Computed values

| Crystal | Space group | Case | Functional | Remark | Result | observed |
|---|---|---|---|---|---|---|
| alpha-PbO2-type tin dioxide | - | - | r2SCAN | - | electronic dielectric permittivity εel (r2SCAN meta-GGA) 4.18 | SnO2 (rutile, P42/mnm): electronic permittivity = 3.9 |
| Na4MnN3 | C2/m | - | r2SCAN | - | V/N 18.1 Å³/atom | - |
| BeCs2K2P2 | R-3m, no. 166 | - | LAK | - | V/N 36.8 Å³/atom | - |
| IOTi | Pmmn, no. 59 | - | r2SCAN+rVV10 | the magnetic order is undecided | site magnetic moment (max.) 0.69 μ_B; magnetic polarization J 0.18 T; Fermi-level spin polarization magnitude 100 %; energy change from FM to the most stable non-FM ordering 1 meV per magnetic atom | - |
| AgPdO3 | Cmmm | - | r2SCAN | the magnetic order is undecided | magnetic moment per atom 0.06 μB per atom | - |
| Cu3Mg4HfO12 | Im-3 | - | PBEsol | - | magnetic moment per atom 0.15 μB per atom | - |
| HfIrGe | Pnma | - | r2SCAN | - | theoretical density 14.94 g cm⁻³; energy above the lowest-energy combination of other phases -85 meV/atom; crystal binding energy relative to isolated atoms 6.68 eV per atom; N(EF) 0.58 per eV per atom | - |
| Cl3I3O7S2 | P1, no. 1 | - | r2SCAN+D4 | - | theoretical density 3.11 g cm⁻³; energy above the lowest-energy combination of other phases 21 meV/atom | - |
| Sr(O2)2 (strontium superoxide) | I4/mcm, no. 140 | - | r2SCAN | - | formation energy from the elements -1.18 eV per atom | - |
| Pt3Si | Pnma | - | r2SCAN | - | bulk modulus 221 GPa | - |
| CsCuSe4 | P2_1, no. 4 | - | r2SCAN | - | electronic dielectric permittivity εel (r2SCAN meta-GGA) 6.51 | - |
| HgF (mercurous fluoride) | I4/mmm, no. 139 | - | r2SCAN+rVV10 | - | calculated Eg 1.55 eV | - |
| LuCoAl2 | Cmcm | - | r2SCAN | - | theoretical density 7.17 g cm⁻³; energy above the lowest-energy combination of other phases 10 meV/atom; crystal binding energy relative to isolated atoms 4.56 eV per atom; N(EF) 0.67 per eV per atom | - |
| BrLi2N3 | P-4m2, no. 115 | - | PBE | - | rigidity modulus 5.8 GPa; elastic modulus 16 GPa | - |
| HgPSe3 | P-31m, no. 162 | - | r2SCAN+rVV10 | - | magnetic moment per atom 0.00 μB per atom | - |
| alpha-calcium borohydride | Fddd, no. 70 | - | HSE06 | - | magnetic moment per atom 0.00 μB per atom | - |
| Li2MnSnO4 | I-4m2 | - | spin-polarised G0W0 from HSE06 (with PBE+U's spin-orbit coupling added) | - | splitting between majority- and minority-spin CBMs (HSE06-based G0W0, SOC included) 0.00 eV; HSE06+G0W0 band gap with spin-orbit coupling 3.05 eV | - |
| LiBe(SO4)F | C2221 | - | DD-r2SCANH | - | Eg^dir − Eg (DD-r2SCANH) 0.08 eV | - |
| Br6CsScSr | I-4, no. 82 | - | G0W0 from r2SCAN | - | smallest direct energy gap from single-shot GW with r²SCAN orbitals and eigenvalues 6.05 eV; minimum direct gap minus fundamental gap from G0W0 on top of r2SCAN 0.00 eV | - |
| Ba2MnFeO6 | R-3m | - | r2SCAN+U | - | magnetic moment per atom 0.40 μB per atom | - |
| LaP3O9 (lanthanum metaphosphate) | C222_1, no. 20 | - | r2SCAN0 | - | magnetic moment per atom 0.00 μB per atom | - |
| RhPdAs | P-62m | - | r2SCAN | - | V/N 14.9 Å³/atom | - |
| AgGaI4 | Cmcm, no. 63 | - | HSE06 | - | calculated min. direct gap 2.62 eV | - |
| KCuFe2O4 | P21 | - | r2SCAN | - | theoretical density 3.73 g cm⁻³; energy above the lowest-energy combination of other phases 53 meV/atom; crystal binding energy relative to isolated atoms 4.65 eV per atom | - |
| MgTa2O6 (magnesium tantalate) | P4_2/mnm, no. 136 | compare: structure | PBEsol against the same structure | - | PBEsol energy above the lower-energy polymorph reported for this attempt 5 meV/atom | - |
| KLiMnO2 | C2/m | - | PBEsol+DMFT at 600 K | - | relative DMFT spectral weight of the magnetic ions at the poorer gap edge (taken as 0 for no gap or a gap set by a wide band) 0.0 % | - |
| CrO4Rb3 | I-42m, no. 121 | - | PBE | - | site magnetic moment (max.) 0.71 μ_B; magnetic polarization J 0.07 T; Fermi-level spin polarization magnitude 100 %; energy change from FM to the most stable non-FM ordering 1 meV per magnetic atom | - |
| AgBi2K5 | P6_3/mmc, no. 194 | - | r2SCAN | - | theoretical density 3.55 g cm⁻³; energy above the lowest-energy combination of other phases 10 meV/atom; crystal binding energy relative to isolated atoms 1.92 eV per atom | - |
| Ra2HgSe2 | P4/nmm | - | HSEsol | - | magnetic moment per atom 0.00 μB per atom | - |
| vacancy-ordered double perovskite cesium platinum iodide | - | - | rev-vdW-DF2 | - | iodine loss energy referenced to the elemental solid 0.31 eV per I atom | - |
| InNi6Pa8 | R-3, no. 148 | - | r2SCAN | - | theoretical density 13.10 g cm⁻³; crystal binding energy relative to isolated atoms 5.68 eV per atom; N(EF) 1.193 per eV per atom | - |
| C2LuNaO6 | C2/c, no. 15 | - | PBE0 | - | magnetic moment per atom 0.00 μB per atom | - |